{"formula": "monoclinic HfO₂", "sg": "P2₁/c", "case": "N(O)-In(Hf), charge +3, spin 1/2, on the O site with 3 Hf at a mean 2.08 Å, about C1 symmetry, nucleus: Hf with 6 O at 2.06 to 2.16 Å and 1 N at 2.43 Å, 2.43 Å from the atom with the most spin", "xc": "r²SCAN on HSE06 geometries", "remark": "the isotropic part lacks core polarization", "¹⁷⁷Hf isotropic hyperfine parameter a_iso [MHz]": -9.40, "dipolar ¹⁷⁷Hf hyperfine coupling constant T (A∥ = a_iso + 2T) [MHz]": -0.87}